DFT results

La₃YNi₈ (space group Cm), neutral Ni vacancy (site 4 of 4), 36-atom supercell, elemental reference states
functional: r2SCAN+rVV10
defect formation energy: 1.7 eV

Co2Ge (space group P4/nmm), neutral B interstitial, 24-atom cell, Co-rich
functional: BEEF-vdW
remark: doubtful: it includes the strain energy of another functional's geometry
defect formation energy: 1.0 eV

Y₃MoC₃ (space group Cmcm), neutral C vacancy (site 2 of 2), 28-atom supercell, elemental reference states
functional: PET-OMAD-S (machine-learned potential)
defect formation energy: 1.2 eV

Au₅Cu (space group P6̄2m), neutral Au vacancy (next to 10 Au and 2 Cu), Cu-rich limit, 36-atom supercell
functional: HSE06
remark: doubtful: it includes the strain energy of another functional's geometry
defect formation energy: 0.6 eV

Mg₄Pb₄S₇Se (space group C2/m), neutral Pb vacancy (site 2 of 2), 32-atom supercell, elemental reference states
functional: HSE06
remark: doubtful: it includes the strain energy of another functional's geometry
defect formation energy: 2.4 eV

Mg₅Pd (space group P4/mmm), neutral Mg vacancy (site 2 of 3), Pd-rich limit, 24-atom supercell
functional: r2SCAN+SOC
remark: doubtful: it includes the strain energy of another functional's geometry
defect formation energy: 1.4 eV

FeNi2 (space group P-3m1), neutral Fe vacancy, 27-atom cell, Fe-rich
functional: r2SCAN
defect formation energy: 1.5 eV

CaAgCu₄ (space group F4̄3m), neutral Ag antisite on the Ca site, 24-atom supercell, elemental reference states
functional: PET-OMat-S (machine-learned potential)
defect formation energy: 1.0 eV